Computed values

formula, symmetry, method, remark, ΔHf [eV atom⁻¹], observed
TiBiAl2O6, R3, WC, doubtful: it includes the strain energy of another functional's geometry, -2.47, -
monoclinic AgLiCSe3, Cc, MACE-MPA-0 (machine-learned potential), -, -0.05, -
rhombohedral Ti2NiCoO6, R3, PBE, -, -2.10, -
monoclinic Bi2Ag3Ni3, Pm, AM05, doubtful: it includes the strain energy of another functional's geometry, 0.18, -
tetragonal TaTi4C5, I4/mmm, PBEsol, -, -0.91, -
BaPbCu4O4, I-4m2, MACE-MPA-0+D3(BJ) (machine-learned potential), -, -1.06, -
orthorhombic NbHf3, Pmm2, PBE, doubtful: it includes the strain energy of another functional's geometry, 0.12, -
GaAs, -, PBE, -, -0.35, "formation enthalpy = -71 kJ/mol, or -0.368 eV/atom (298 K)"
tetragonal HfO2, -, PBE, doubtful: it includes the strain energy of another functional's geometry, -3.50, HfO2 (phase not stated): formation enthalpy = -266 kcal/mol (298 K)
hexagonal NbLiCl3, P6_3/mmc, r²SCAN, -, -1.33, -
monoclinic SnHfMg4O8, P2/m, PBEsol, -, -2.73, -
CoFe3B4, Pm, PBE, -, -0.37, -
W3Mo3Co7, R3m, LDA, doubtful: it includes the strain energy of another functional's geometry, -0.09, -
rhombohedral Ga7P4As3, R3m, LDA, -, -0.36, -
orthorhombic Ni7Nd2Si4, Pmn2_1, PBE, -, -0.69, -
Nb4ZrC2N3, P-6m2, PET-OMat-S (machine-learned potential), -, -0.75, -